First-principles data

With WC, we obtain for simple cubic Sn a density of states N(E) averaged over approximately E_F ± 0.4 eV of 0.566 states/eV per atom. Calculations on ordered Ta0.25Nb0.75O2 (Pmmm) with r2SCAN+rVV10 yield a density of states N(E) averaged over approximately E_F ± 0.4 eV of 0.428 states/eV per atom.